DFT results

r2SCAN ΔSCF on r2SCAN+rVV10 geometries gives a Si atom (in C3H9Si; bonded to 3 C, and to O of the surface) of the adsorbed product of the step O-H* + SiMe3(NMe2) → O-SiMe3* + HNMe2 on (111) facet of Y$_2$O$_3$ in the bixbyite structure, hydroxylated to 3.1 bridging OH per nm² (adsorbed at an areal density of 0.52/nm²) (remark: its lab check passed, but had no case like this; the product may have lower forms) a Si 2p3/2 BE (vs. E$_{vac}$ of the adsorbate-free surface, one-point calibration to experiment) of 104.91 eV.
HSE06 hybrid DFT predicts that a substitutional aluminum impurity at the zinc site (Al$_{\mathrm{Zn}}$) in zinc-blende ZnS (space group F$\bar{4}$3m) (energetically preferred configuration in each charge state) (remark: not checked against measurements) has a relaxation volume in charge state +1 with the Fermi level at the valence band maximum of 2.1 Å³, a ΔV$_{rel}$ (q = +1, E$_F$ = E$_C$) of 12.2 Å³, a formation energy shift per percent of tensile biaxial (001) strain, q = +1, at E$_F$ = E$_V$ of -8 meV/% and a strain derivative of the defect formation energy under uniaxial tension along [110], charge state +1, Fermi level at the VBM of -4 meV/%.
r2SCAN meta-GGA predicts that Al on Ga's site in β-Ga2O3 (space group C2/m) (charge 0, on the Ga site with 6 O at 1.94 to 2.07 Å, atom: O with 2 Ga at 1.84 to 1.95 Å and 1 Al at 1.88 Å, 1.9 Å from the defect) has a ground-state Bader charge of O of -1.40 e and a defect-induced change in the Bader charge on oxygen of -0.10 e.
HSE06 on r2SCAN geometries gives an In atom (neighbours O at 2.04, 2.07, 2.11, 2.15 and 2.31 Å; nearest metal Ga at 3.03 Å; 5.08 Å from the defect) at an O vacancy (charge +1; the missing O was bonded to 2 In and 1 Ga; nearest metals In at 2.0 Å, In at 3.0 Å, Ga at 3.1 Å, Ga at 3.2 Å and Ga at 3.3 Å) in a-InGaO (In:Ga = 1:1) (remark: not checked against measurements; a learned potential made the glass; this method's Ga and In couplings were 30 to 70% too small in two measured radicals; the isotropic part lacks core polarization; this form is never the stable one in HSE06) an isotropic hyperfine constant A$_{iso}$ of ¹¹⁵In of 109 MHz, a ¹¹⁵In HFCC (smallest-magnitude principal component) of 106 MHz, an intermediate-magnitude principal value of the ¹¹⁵In hyperfine tensor of 107 MHz and a strongest principal hyperfine coupling to the indium-115 nucleus of 116 MHz.
RPBE//r2SCAN+rVV10 predicts that the removal of one surface atom as SO(g) on single-layer MoS$_2$ with 2.9 adsorbed O atoms per nm² (surface area of 1.40 nm² per cell) (remark: not checked against measurements; an upper bound; this coverage is unstable against its neighbours, or a lower structure was missed) has an energy cost of removal at the easiest site found, with any ligands abstracted from the surface of 2.53 eV.
transition-state theory on rev-vdW-DF2//r2SCAN+rVV10 predicts that WF6 adsorbed on a full inhibitor layer of aniline (bound by aniline → C6H6N* + ½ H2; 4.5 per nm²), less one molecule per cell, on TiN(100) (clean surface) (10 Pa gas pressure, 1.78 nm² cell) (remark: not checked against measurements; it binds more strongly between the inhibitors; the adsorbed precursor is ionized, so this holds only at about one per cell; with estimated vibrations) has a common logarithm of the fraction of sites occupied by the intact molecule at equilibrium at 400 °C, disregarding reactions of -7.9.
B2GP-PLYP-D3(BJ)//ωB97X-D3(BJ) predicts that the gas-phase dissociative ionization e⁻ + ZnCl(NMe2) → Zn(NMe2) + Cl⁺ + 2 e⁻ (remark: not checked against measurements) has a minimum energy thermochemically required for the reaction at 0 K of 17.41 eV.
r2SCAN meta-GGA gives a single O atom inserted into amorphous Ta$_{50}$C$_{25}$N$_{25}$ (one cell, most stable site, distances to neighboring Ta atoms 2.06, 2.07, 2.20 and 2.29 Å, without ZPE correction) (remark: not checked against measurements; a learned potential made the glass) a ΔE$_{sol}$ per atom from triplet O$_2$(g) at the lowest-energy site of -3.89 eV.
PBEsol ΔSCF on r2SCAN+rVV10 geometries predicts that a C atom (bonded to H and 2 C, and to Ti of the surface) of intact adsorbed HfCp(NMe2)3 on bare C54-TiSi2(001) (coverage 0.64 per nm²) (remark: not checked against measurements; the thin slab distorts; the surface is metastable, as it has a lower form; partly dissociated, with a bond stretched by over 18%) has a core-level C 1s binding-energy shift (relative to C bonded to H, 2 C and Hf in gaseous HfCp(NMe2)3, after adding the adsorbate-free surface's work function) of -1.83 eV.
DLPNO-CCSD(T)/CBS//B3LYP-D4 plus ωB97M-V/SMD solvation gives neutral hydrolysis of the B-F bond of [B(OH)$_3$-F]⁻ in water (3 further explicit waters, in pure water, dissociative path) (remark: this method missed its lab check; the change with temperature is unreliable) a log₁₀(k$_{TST}$/s⁻¹) per bond (pure H₂O, 80 °C) of 4.5 and a log₁₀(k$_{TST}$/s⁻¹) per bond (pure H₂O, 160 °C) of 4.5.
transition-state theory on optB88-vdW//r2SCAN+rVV10 predicts that the reaction O-H* + MoO2Cl2 → O-MoO2Cl* + HCl at a full inhibitor layer of butylamine (bound by BuNH2 + OH* → C4H10N* + H2O; 3.6 per nm²), less one molecule per cell, on amorphous Al2O3 with 7.2 OH per nm² (1.11 nm² cell, gas at 10 Pa) (remark: not checked against measurements; one patch of a glass that a learned potential made; the separated products may be too high; the slab has a lower form; with estimated vibrations) has an Arrhenius activation energy for desorption of the gaseous product at 400 °C of 0.66 eV and a 400 °C desorption rate constant of the gaseous product, as log10(k/s⁻¹) of 10.8.
harmonic transition-state theory on optB88-vdW//rev-vdW-DF2 predicts that cyclopentadienyl dissociation to cyclo[CCHCHCHCH] + H on CoAl(110) (Al/Co-terminated, all species adsorbed) (remark: the same calculation in rev-vdW-DF2 missed its lab check on barriers) has a decadic logarithm of the forward rate coefficient in s⁻¹ at 200 °C of 7.0, a decadic logarithm of the forward rate coefficient in s⁻¹ at 300 °C of 8.2, a decadic logarithm of the forward rate coefficient in s⁻¹ at 400 °C of 9.1 and a log10 of the site-normalized backward rate constant in s⁻¹ at unit coverages, 300 °C of 7.8.
r2SCAN meta-GGA predicts that an In atom (bonded to 6 O at 2.10 to 2.42 Å) in a-InGaO (In:Ga = 3:1) (defect-free quenched configuration #3) (remark: such values missed their lab check, which had only other elements; a learned potential made the glass) has an indium-115 quadrupolar coupling C_Q of 198 MHz and an asymmetry parameter η of the electric field gradient tensor of 0.56.
HSE06 hybrid DFT predicts that As on Hf's site in monoclinic HfO2 (space group P21/c) (charge 0, spin 1/2, about C1 symmetry, nucleus: O with 3 Hf at 2.12 to 2.19 Å, 2.46 Å from the atom with the most spin) (remark: this charge is never the stable one) has a ¹⁷O Fermi contact term of -61.0 MHz, an anisotropic part b of the ¹⁷O hyperfine interaction (A∥ = a$_{iso}$ + 2b) of -20.8 MHz, an eQV_zz/h at the ¹⁷O nucleus of -1.81 MHz, a η$_Q$ of 0.27, a spin-up minus spin-down electron count in the atom's Voronoi cell of 0.131 electrons and a spin-up minus spin-down s occupation in the atom's PAW sphere of 0.008 electrons.
r2SCAN meta-GGA predicts that In on Rh's site at the coherent twin boundary on (111) in Rh (space group Fm-3m) has a Bader charge of In at the site nearest the fault plane of 0.80 e, a d$_{min}$(In–X) at the site nearest the fault plane, X = any neighboring atom of 2.731 Å, a net atomic charge of In from Bader analysis, far from the fault of 0.81 e, a shortest bond length of In in the bulk-like region away from the fault of 2.728 Å and a relaxation volume far from the fault of 5.4 Å³.
RPBE predicts that the Σ9 (110) twist grain boundary in fcc Cu (remark: the same calculation in r2SCAN missed its lab check) has a grain boundary energy of 0.857 J m⁻².
ωB97M-V//ωB97X-D3(BJ) gives the gas-phase dissociative ionization e⁻ + Ti(OtBu)2 → Ti(OtBu) + OtBu⁺ (rearranged) + 2 e⁻ (remark: not checked against measurements; a ground state's spin is unsure) a minimum energy thermochemically required for the reaction at 0 K of 10.77 eV.
HSE06 hybrid DFT predicts that interstitial nickel (Ni$_{\mathrm{i}}$) in wurtzite GaN (charge +2, spin 1, about C3v symmetry, nucleus: Ga with 4 N at 1.94 to 1.99 Å, 3.79 Å from the atom with the most spin, mean of 3 alike) has a ⁶⁹Ga quadrupole coupling constant of 10.3 MHz, a η$_Q$ of 0.32, a spin-up minus spin-down electron count in the atom's Voronoi cell of 0.002 electrons, a p contribution to the site's PAW-sphere spin magnetisation of 0.001 electrons and a d contribution to the site's PAW-sphere spin magnetisation of 0.001 electrons.
CCSD(T)//ωB97X-D3(BJ) predicts that the gas-phase ion-pair formation e⁻ + TiCl3Br → TiCl3⁺ + Br⁻ + e⁻ (remark: not checked against measurements; some of this molecule's thresholds have a large triples correction) has a minimum energy thermochemically required for the reaction at 0 K of 8.89 eV.
rev-vdW-DF2//PBE0-D3(BJ) gives the gas-phase reaction SiCl3CH3 → CH3 + SiCl3 (remark: not checked against measurements) an enthalpy of reaction at 298 K of 369.0 kJ mol⁻¹.
transition-state theory on optB88-vdW//r2SCAN+rVV10 predicts that the reaction C5H7O2* + H2O → Hacac + OH* at a full inhibitor layer of acetylacetone (enol) (bound by Hacac + OH* → C5H7O2* + H2O; 2.8 per nm²) on Cu2O(100) with 5.6 bridging OH per nm² (a model of copper's native oxide) (1.43 nm² cell, gas at 10 Pa) (remark: r2SCAN+rVV10 missed its lab check on layers' densities and losses) has an Arrhenius activation energy for desorption of the gaseous product at 250 °C of 0.75 eV and a 250 °C desorption rate constant of the gaseous product, as log10(k/s⁻¹) of 10.0.
PBE0-D3(BJ)//ωB97X-D3(BJ) gives the reactant-side complex (gas-phase protolysis, CuCl + N$_2$H$_4$ → Cu(NH$_2$NH) + HCl) (multiplicity = 1) (remark: not checked against measurements) a 298 K enthalpy referenced to the isolated reactants of -161.0 kJ mol⁻¹.
PBE0-D3(BJ) gives gaseous CoHF a dipole moment of 1.38 D, a HOMO energy, E$_{HOMO}$ of -8.74 eV, a computed H-L gap of 5.10 eV, an E$_{ZPE}$ of 20.0 kJ mol⁻¹, a S⦵(298 K) of 243 J/(mol K) and a harmonic wavenumber of the strongest infrared band of 397 1/cm.
DFT (PBEsol) gives LiTaO$_3$ (space group R3c) (LiNbO$_3$-type, equibiaxial tensile strain in the (10$\bar{1}$0) plane, relaxed along the plane normal) an average in-plane true stress at 0.8% biaxial strain of 2.31 GPa, an average in-plane true stress at 2% biaxial strain of 5.54 GPa, an average in-plane true stress at 4% biaxial strain of 9.87 GPa and an average in-plane true stress at 5% biaxial strain of 11.3 GPa.